{"compound": "the aqueous conversion of [Sc(SO4)2(H2O)4]⁻ (pentagonal bipyramidal, singlet, ligand bound by 3 sulfuryl O) to [Sc(SO4)2(H2O)3]⁻ (pentagonal bipyramidal, singlet, ligand bound by 4 sulfuryl O)", "system": "balanced by liquid water; ligand, in any protonation state: sulfate", "method": "ωB97M-V/SMD//B3LYP-D4 with 12 explicit outer waters and a learned potential's vibrations", "remark": "not checked against measurements; unsure by about 10 kJ/mol", "standard Gibbs energy change at 25 °C [kJ/mol]": 9.0}
{"compound": "the aqueous conversion of [Zr(C2O4)(OH)(H2O)4]⁺ (pentagonal bipyramidal, singlet, ligand bound by 2 carboxyl O) to [Zr(C2O4)(OH)(H2O)5]⁺ (dodecahedral, singlet, ligand bound by 2 carboxyl O)", "system": "balanced by liquid water; ligand, in any protonation state: oxalate", "method": "ωB97M-V/SMD//B3LYP-D4 with 12 explicit outer waters and a learned potential's vibrations", "remark": "not checked against measurements; unsure by about 10 kJ/mol", "standard Gibbs energy change at 25 °C [kJ/mol]": 7.0}